compound, case, theory, "transmission coefficient κ (Eckart tunneling, highest TS, 100 °C)", "transmission coefficient κ (Eckart tunneling, highest TS, 200 °C)", "transmission coefficient κ (Eckart tunneling, highest TS, 300 °C)", "transmission coefficient κ (Eckart tunneling, highest TS, 400 °C)"
protonolysis reaction MoCl5(g) + CH3CH2OH(g) → Mo(CH3CH2O)Cl4(g) + HCl(g), -, ωB97M-V//ωB97X-D3(BJ), 1, 1, 1, 1
vapor-phase protolysis MoO2F2 + CH3CH(CH3)OH -> MoO2(CH3CH(CH3)O)F + HF, -, ωB97M-V//ωB97X-D3(BJ), 1.2, 1.1, 1.1, 1.1
gas-phase ligand exchange Ru(Me-amd)2(CO)2 + AlCl3 → Ru(Me-amd)Cl(CO)2 + Al(Me-amd)Cl2, "Me-amd: N,N'-dimethylacetamidinate", ωB97M-V//ωB97X-D3(BJ), 1, 1, 1, 1
gas-phase ligand exchange MoHCp(CO)3 + SiH2Cl2 → MoCpCl(CO)3 + SiH3Cl, -, ωB97M-V//ωB97X-D3(BJ), 1, 1, 1, 1
gas-phase abstraction SiH(N(CH3)2)3 + O → SiH(N(CH2)(CH3))(N(CH3)2)2 + OH, -, ωB97M-V//ωB97X-D3(BJ), 1, 1, 1, 1
gas-phase ligand exchange between Rh(C2H5)2Cl and Zn(C2H5)2 to form Rh(C2H5)3 and Zn(C2H5)Cl, -, ωB97M-V//ωB97X-D3(BJ), 1, 1, 1, 1
protonolysis reaction B(CH3)3(g) + HI(g) → BI(CH3)2(g) + CH4(g), -, ωB97M-V//ωB97X-D3(BJ), 1.7, 1.4, 1.3, 1.2
protonolysis reaction Zr(NH2)Cl3(g) + NH3(g) → Zr(NH2)2Cl2(g) + HCl(g), -, ωB97M-V//ωB97X-D3(BJ), 1, 1, 1, 1